low-density amorphous InGaZnO4 (5.53 g/cm³), Ga atom (bonded to 5 O; to 4 O without the defect; 2.44 Å from the defect) at interstitial H (charge +1; as a hydroxyl; nearest metals Ga at 2.4 Å, In at 2.7 Å, Ga at 2.8 Å, Zn at 2.9 Å and In at 3.5 Å) | LAK on r2SCAN geometries (remark: such values missed their lab check; a learned potential made the glass) | C_Q(⁷¹Ga): 32.9 MHz